compound & symmetry & case & theory & remark & result \\
\hline
monoclinic ZrO2 & P21/c & substitutional Co impurity at the Zr site (Co_Zr), charge -1, spin 2, about C1 symmetry, nucleus: O with 3 Zr at 2.11 to 2.21 Å and 1 Co at 2.33 Å, 2.33 Å from the atom with the most spin & HSE06 & - & ¹⁷O Fermi contact term -7.30 MHz; anisotropic ¹⁷O hyperfine coupling constant b (A∥ = a + 2b) -2.32 MHz; e²qQ/h for ¹⁷O -1.26 MHz; quadrupolar asymmetry parameter η_Q 0.31; Voronoi atomic spin population ρ 0.042 electrons; s-orbital spin population in the atom's PAW sphere 0.004 electrons \\
amorphous Ga-Zn oxide (Ga:Zn = 1:5) & - & O atom (bonded to 2 Ga and 2 Zn; 3.13 Å from the defect) at interstitial H (charge -1; as H on metal; nearest metals Zn at 1.6 Å, Ga at 2.6 Å, Zn at 2.7 Å, Zn at 3.0 Å and Ga at 3.0 Å) & r2SCAN & not checked against measurements; a learned potential made the glass; usually not the lowest form at this charge; includes a lasting rearrangement of the glass; without the cell's charged background, about 0.2 eV higher per unit of positive charge; with the core hole its sign may differ & initial-state O 1s core-level binding energy shift relative to the O average in the defect-free film 0.30 eV; initial-state contribution to the O 1s binding energy shift, referenced to the same atom with no defect present 0.02 eV \\
Co & P63/mmc & cleavage through a sheet of Cr on Co sites in the (0001) plane, Cr coverage 4.78 atoms nm⁻² or 1 per 4 primitive 1×1 cells, no net cell charge, cleavage through a 1.98 Å interlayer gap & r2SCAN+rVV10 on rescaled PBEsol geometries & the same calculation in PBEsol missed its lab check & change in relaxed cleavage energy per chromium atom (energy of segregation from the crystal to the cleaved surface, negative means embrittlement) -0.11 eV; relative change in relaxed W_sep vs. the pure crystal -1.7 % \\
chlorinated α-Al2O3(0001) surface with 5.1 nm⁻² terminal Cl and 5.1 nm⁻² bridging OH & - & N atom (in C4H13N2Si; bonded to 2 C and Si, and to Al of the surface) of the adsorbed product of the step O-H* + SiH(NMe2)3 → O-SiH(NMe2)2* + HNMe2, adsorption density 0.73 nm⁻² & HSE06 ΔSCF on r2SCAN+rVV10 geometries & not checked against measurements; the product may have lower forms & shift in nitrogen 1s binding energy from that of nitrogen bonded to 2 C and Si in tris(dimethylamino)silane vapour 3.02 eV \\
wurtzite GaN & P63mc & vacancy-Al pair (V_Ga–Al_Ga), total magnetization (μB): 3 for q = 0, 2 for q = -1 & HSE06 & the spin is unsure & acceptor ionization energy (-/0) 1.40 eV; (-/0) level's depth below the conduction band minimum 1.82 eV \\
In-vacancy defect near the interface between Al2O3 and In0.5Ga0.5As(110) & - & 2.6 Å into the In0.5Ga0.5As from interface 2, the lower (110) face of In0.5Ga0.5As against Al2O3, at a site bonded to 4 As, Fermi level at the VBM of In0.5Ga0.5As, against tetragonal In & HISS & one site in one model; includes a wider rearrangement of the stack; the defect moves or rebonds away from this site; not converged with the cell's size; an unsure charge correction; a hybrid's energy for a metal is a doubtful reference; not checked against measurements & formation energy of the defect with charge q = -1 1.64 eV \\
Cl diffusion along the Σ19 (331)[1-10] symmetric tilt grain boundary in fcc Cu & - & - & RPBE & the same calculation in r2SCAN missed its lab check & Arrhenius activation energy for diffusion along [1-10], including any point-defect formation term 0.81 eV; Arrhenius activation energy for diffusion along [11-6], including any point-defect formation term 0.95 eV; activation energy difference relative to bulk diffusion, along the easiest direction -0.43 eV; Q_gb − Q_v + E_seg (minimum over directions, E_seg < 0 for segregation) -1.31 eV \\
gas-phase reaction GeH4 + HBr → GeH3Br + H2 & - & - & ωB97X-D3(BJ) & - & entropy of activation at 298 K with respect to the free reactants (singlet channel, 1 bar standard state) -112.0 J/(mol K); zero-point energy correction to the activation enthalpy from separated reactants (singlet pathway) 4.4 kJ/mol \\
the aqueous cleavage of the Si-Br bond of Si(SiH3)3-Br (a cluster model of silicon after a halogen's etch) by water (helped by HF) & - & 3 further explicit waters, etchant at 1 mol/L, associative path & ωB97M-V/SMD//B3LYP-D4 & this method missed its lab check; no saddle was found, so a constrained structure stands in for it & Gibbs free energy of the first transition state (Si-O bond formation) relative to the separated reactants at 25 °C 34.0 kJ/mol \\
AlI3 adsorbed on Al/Ni-terminated NiAl(110) precovered with 1.2 iPr-dad per nm² & - & 1.64 nm² cell, iPr-dad: 1,4-diisopropyl-1,4-diazabutadiene & optB88-vdW//rev-vdW-DF2 & the same calculation in rev-vdW-DF2 missed its lab check on clean surfaces; an adsorbed state may be short-lived & adsorption energy ΔE_ads (exothermic negative) -2.48 eV \\
clean monoclinic HfO2(001) slab & - & C atom (bonded to 3 H and C; one of 2 alike) of intact adsorbed acetylacetone (enol), adsorption density 0.95 nm⁻² & r2SCAN ΔSCF on r2SCAN+rVV10 geometries & not checked against measurements; the surface is metastable, as it has a lower form; at best metastable, as a reacted form is lower; a bond of the surface opens & ΔBE(C 1s) relative to the C bonded to 3 H and C in gaseous acacH, average of 2 such atoms -0.96 eV; initial-state part of the C 1s shift (relative to C bonded to 3 H and C in gaseous Hacac, a mean over 2 such atoms) 0.14 eV; final-state (screening) part of the C 1s shift (relative to C bonded to 3 H and C in gaseous Hacac, a mean over 2 such atoms) -1.10 eV \\
amorphous mixed oxide of indium, gallium and zinc in the atomic proportions 2:3:1 & - & O atom (bonded to 2 In and 1 Ga; 2.73 Å from the defect) at an O vacancy with one H 5.5 Å away (charge +1; as H on metal; the missing O was bonded to 1 In and 2 Ga; the metals nearest to the vacant site are Ga at 1.8 Å, Ga at 2.1 Å, In at 2.3 Å, Ga at 2.8 Å and Ga at 3.3 Å) & r2SCAN & such values missed their lab check; a learned potential made the glass & oxygen-17 quadrupolar coupling C_Q 4.43 MHz; η_Q 0.68 \\
individual rhenium atom adsorbed on W(110) bearing a (2×1) adlayer of oxygen in threefold-coordinated hollows at half-monolayer coverage & - & allowing chemical reaction with the surface & RPBE & the same calculation in r2SCAN+rVV10 missed its lab check; it reacts with the surface, and a lower structure may well be missing & binding energy relative to the free atom (positive = bound) 4.00 eV \\
gaseous [ZnF2]2 & - & name: zinc difluoride dimer & r2SCAN-D4//ωB97X-D3(BJ) & not checked against measurements; this method's vertical and adiabatic electronic energies are in an impossible order, so at least one is poor & adiabatic ionization energy (rearranged cation) 12.43 eV \\
single Zr adatom at a square-microfacet (A-type) step on the Pt(111) surface & - & - & transition-state theory on RPBE with PBEsol's prefactor & the same calculation in r2SCAN+rVV10 missed its lab check on barriers; the adatom is metastable, as it's lower once it enters or rearranges the surface & hop frequency per pathway on the terrace at 25 °C 1.6e+10 s⁻¹; hop frequency per pathway on the terrace at 100 °C 4.6e+10 s⁻¹ \\
amorphous mixed oxide of indium, gallium and zinc in the atomic proportions 4:2:3 & - & O atom (neighbours Zn at 1.95 Å (which has 4 O), Ga at 1.97 Å (5 O), In at 2.07 Å (5 O)), melt-quench model no. 6, without defects, 1 eV smearing, energy calibration from the experimental ZnO peak position & r2SCAN with a full core hole & not checked against measurements; a learned potential made the glass & oxygen K-edge photoabsorption cross section at peak 1 of 4 0.82 Mb; maximum cross-section σ_max of O K-edge absorption peak 2 of 4 0.59 Mb; O K-edge XANES peak cross-section (peak 3 of 4) 0.85 Mb; σ_abs at the 4th of 4 O K-edge maxima 0.37 Mb \\